Compound	Space group	Theory	Result	experiment
PbCu2HgTeSe3	Cm	r2SCAN+rVV10	calculated density 7.07 g/cm³; decomposition energy (negative if stable) 92 meV atom⁻¹; crystal binding energy relative to isolated atoms 3.05 eV/atom; density of states at the Fermi level 0.23 per eV per atom	-
Ag8Cd4MnSn3Se12S4	Cm	r2SCANh	calculated density 5.47 g/cm³; decomposition energy (negative if stable) 51 meV atom⁻¹	-
CsCl-type LiAg	Pm-3m	DFT (r2SCAN)	calculated density 6.14 g/cm³; crystal binding energy relative to isolated atoms 2.38 eV/atom; density of states at the Fermi level 0.277 per eV per atom	density 5.99 g/cm³ (CsCl type)
PmAg3Te3	R-3	r2SCAN+rVV10	calculated density 7.30 g/cm³; decomposition energy (negative if stable) 5 meV atom⁻¹	-
MgCdZn2Se4	I-42m	r2SCAN+rVV10	calculated density 4.90 g/cm³; decomposition energy (negative if stable) 22 meV atom⁻¹; crystal binding energy relative to isolated atoms 3.11 eV/atom	-
CuAlTeS	Cc	DFT (r2SCAN)	calculated density 4.62 g/cm³; decomposition energy (negative if stable) 45 meV atom⁻¹; crystal binding energy relative to isolated atoms 3.83 eV/atom	-
M'-YTaO4	P2/c	r2SCAN+rVV10	calculated density 7.59 g/cm³; decomposition energy (negative if stable) -70 meV atom⁻¹; crystal binding energy relative to isolated atoms 7.60 eV/atom	YTaO4 (M' monoclinic, P2/c): density 7.55 g/cm³ (lightly doped phosphor)
CaCd2P2	P-3m1	DFT (r2SCAN)	calculated density 4.84 g/cm³; decomposition energy (negative if stable) -102 meV atom⁻¹; crystal binding energy relative to isolated atoms 2.92 eV/atom	density 4.87 g/cm³ (CaAl2Si2 type, X-ray density, X-ray diffraction)